Calculated properties

Calculations on the band of the bend of OH bonded to Hf and Si (one mode per cell) at the reacting site after the step O-H* + HfI4 → O-HfI3* + HI on SiO2(101) (α-cristobalite, 4.9 single silanols/nm²) (cell area 1.6 nm²) with PBEsol (remark: not checked against measurements; the product may have lower forms; rough, from few k-points) yield an integrated IR absorption intensity per cell, summed over both in-plane polarisations of 120 km/mol.